interstitial O at the asymmetric 40.5° grain boundary (5 -14 3)/(-5 -13 6) (Σ23) in bcc Mo, site ranked 45 of 86 from the most stable by a learned potential, 0.66 solute atoms per nm² by PBEsol (remark: not checked against measurements) → segregation energy vs. lowest-energy bulk site in Mo (E_seg < 0: bound) -1.65 eV